Calculated properties

HSE06 ΔSCF on r2SCAN+rVV10 geometries run on Si(100)-(2×1) with the dangling bond of every dimer atom saturated by one Cl, surface Si atom (bonded to 3 Si, and to O of the adsorbate; 2.0 Å below the adsorbate-free surface's top heavy atom) beside reacted MoO2Cl2 (turned into Cl3MoO2 (with Cl from the slab, on Si)), surface coverage 0.85 nm⁻² (remark: its lab check passed, but had no case like this; other products may be lower) finished: core-level Si 2p3/2 binding energy (from the vacuum level of the adsorbate-free surface, calibrated to one measured line) = 105.92 eV, core-level Si 2p3/2 binding-energy shift (relative to the substrate's own line) = 0.85 eV
PBEsol ΔSCF on r2SCAN+rVV10 geometries run on a-Si3N4 with 4.3 NH2/nm² and 4.3 NH/nm², surface Si atom (bonded to 4 N; 3.5 Å below the adsorbate-free surface's top heavy atom) beside reacted InMe3 (split into C2H6In (on N) and CH3 (on Si)), surface coverage 0.86 nm⁻² (remark: its lab check passed, but had no case like this; one small patch, and a learned potential made the glass; the surface is metastable, as it has a lower form; other products may be lower) finished: core-level Si 2p3/2 binding energy (from the vacuum level of the adsorbate-free surface, calibrated to one measured line) = 105.09 eV, core-level Si 2p3/2 binding-energy shift (relative to the substrate's own line) = -0.02 eV
r2SCAN ΔSCF on r2SCAN+rVV10 geometries run on amorphous SiO2 with 2.1 OSiMe3 and 2.1 OH per nm², surface Si atom (bonded to O and 2 C, and to F of the adsorbate; 1.3 Å below the adsorbate-free surface's top heavy atom) beside reacted MoF6 (split into CH3F5Mo (with CH3 from the slab, with no bond to the surface) and F (on Si)), surface coverage 0.69 nm⁻² (remark: its lab check passed, but had no case like this; one small patch, and a learned potential made the glass; the surface is metastable, as it has a lower form; other products may be lower) finished: core-level Si 2p3/2 binding energy (from the vacuum level of the adsorbate-free surface, calibrated to one measured line) = 107.11 eV, core-level Si 2p3/2 binding-energy shift (relative to the substrate's own line) = -1.27 eV, initial-state part of the Si 2p3/2 shift (relative to the substrate's own line) = -1.22 eV, final-state (screening) part of the Si 2p3/2 shift (relative to the substrate's own line) = -0.05 eV